Computed values

r2SCAN ΔSCF on r2SCAN+rVV10 geometries run on OH-terminated m-HfO₂(1̄11) (terminal OH: 2.3 nm⁻², bridging OH: 2.3 nm⁻²), F atom (bonded to 2 Hf of the surface) of reacted ClF3 (split into ClF2 (on Hf) and F (on Hf)), coverage = 0.76/nm2 (remark: not checked against measurements; other products may be lower) finished: F 1s chemical shift referenced to gas-phase ClF₃, mean of 3 F bonded to Cl = -3.29 eV, initial-state contribution to the F 1s XPS shift relative to F bonded to Cl in the isolated ClF₃ molecule, averaged over 3 such atoms = -2.04 eV, CLS_FS of F 1s with respect to F bonded to Cl in gaseous ClF₃, a mean over 3 such atoms = -1.25 eV